Computed values

[GGA-PBEsol] one adsorbed Rh atom on an Al(111) substrate, surface reactions not excluded (remark: the same calculation in r2SCAN+rVV10 missed its lab check; it reacts with the surface, and a lower structure may well be missing): adsorption energy relative to the isolated gas-phase atom (positive = exothermic) = 7.81 eV
[r2SCAN+rVV10] single Zn atom adsorbed on TiN(111) with a complete O overlayer at the bulk-continuation N sites, non-reacted adsorption configuration (remark: this method missed its lab check; an idealized termination): adsorption energy relative to the isolated gas-phase atom (positive = exothermic) = 0.16 eV